Calculated properties

- a P vacancy near the interface of pseudomorphic In0.5Ga0.5P on GaAs(001), 0.7 Å into the In0.5Ga0.5P from interface 1, at a site bonded to 3 Ga + 1 In: TASK (remark: one site in one model; shallow levels aren't counted; includes a wider rearrangement of the stack) thermodynamically stable charge state for EF at the GaAs valence band maximum 1 e, stable charge q at the GaAs conduction-band edge Fermi level position -3 e
- As dangling bond (backed by two Ga) with Se in place of the As near the interface of Al2O3 on As-terminated GaAs(001), at a depth of 0.7 Å in GaAs, measured from interface 1 between its upper As-terminated (001) face and Al2O3: HISS (remark: one site in one model; shallow levels aren't counted; the carrier is trapped on other atoms nearby) thermodynamically stable charge state for EF at the GaAs valence band maximum 2 e, stable charge q at the GaAs conduction-band edge Fermi level position 0.00 e